- hexagonal In2Rh4LaCa (P-6m2), Vac(Ca)^0, calculated in a cell of 32 atoms: HSE06 hybrid DFT electronic density of states near the Fermi level (within about 0.4 eV) 0.515 states/eV per atom
- rhombohedral Zr5C3N2 (R-3m), Vac(Zr)^0 (site 2 of 3), calculated in a cell of 40 atoms: HSE06 hybrid DFT electronic density of states near the Fermi level (within about 0.4 eV) 0.130 states/eV per atom
- tetragonal Pd5ScS (P4/mmm), Vac(Pd)^0 (11-fold site), calculated in a cell of 28 atoms: optB88-vdW electronic density of states near the Fermi level (within about 0.4 eV) 0.438 states/eV per atom
- monoclinic In11CdSc2Y2 (Cm), far configuration: HISS electronic density of states near the Fermi level (within about 0.4 eV) 0.353 states/eV per atom
- MgZnVO4 (Imma): BEEF-vdW electronic density of states near the Fermi level (within about 0.4 eV) 0.324 states/eV per atom, spin polarization near EF 99.78 %, largest local spin magnetic moment μ_spin 0.969 μB
- rhombohedral GaAu2PdSc4 (R-3m), In(Ga), 1 of 4 replaced: DFT-LDA electronic density of states near the Fermi level (within about 0.4 eV) 0.790 states/eV per atom
- tetragonal Nb3Te2 (I4/mmm), Vac(Nb)^0 (9-fold site), calculated in a cell of 25 atoms: r2SCAN+rVV10 electronic density of states near the Fermi level (within about 0.4 eV) 0.569 states/eV per atom
- orthorhombic CoMoGe (Pnma): HSE06 hybrid DFT electronic density of states near the Fermi level (within about 0.4 eV) 0.570 states/eV per atom
- tetragonal Ag2PdCa3 (P4/mmm): r2SCAN meta-GGA electronic density of states near the Fermi level (within about 0.4 eV) 0.536 states/eV per atom
- tetragonal AgCoTi4 (P4/mmm), Vac(Ti)^0 (13-fold site), calculated in a cell of 24 atoms: DFT (PBEsol) electronic density of states near the Fermi level (within about 0.4 eV) 1.006 states/eV per atom, spin polarization near EF 0.19 %, total magnetic moment per cell 0.701 μB, largest local spin magnetic moment μ_spin 0.219 μB
- tetragonal Ga2Ti6N (P4/mmm), Hg(Ga), 1 of 8 replaced: r2SCAN meta-GGA electronic density of states near the Fermi level (within about 0.4 eV) 0.957 states/eV per atom
- B2 IrAl (Pm-3m), Co substituting for Ir, 1 in 16: r2SCAN meta-GGA electronic density of states near the Fermi level (within about 0.4 eV) 0.173 states/eV per atom, spin polarization near EF 30.12 %, total magnetic moment per cell 1.496 μB, largest local spin magnetic moment μ_spin 1.368 μB
- orthorhombic VNbSi (Pnma): DFT (PBEsol) electronic density of states near the Fermi level (within about 0.4 eV) 0.469 states/eV per atom
- tetragonal Al6Ni3Co2Rh (P4mm): DFT (PBEsol) electronic density of states near the Fermi level (within about 0.4 eV) 0.466 states/eV per atom, spin polarization near EF 2.39 %, largest local spin magnetic moment μ_spin 0.143 μB
- NiAl2O4 (I41/amd), Au substituting for Ni, 1 in 4: WC electronic density of states near the Fermi level (within about 0.4 eV) 0.393 states/eV per atom, spin polarization near EF -78.91 %, total magnetic moment per cell 6.887 μB, largest local spin magnetic moment μ_spin 1.704 μB
- cubic Al4SrBa (F-43m), Vac(Al)^0, calculated in a cell of 24 atoms: LAK electronic density of states near the Fermi level (within about 0.4 eV) 0.465 states/eV per atom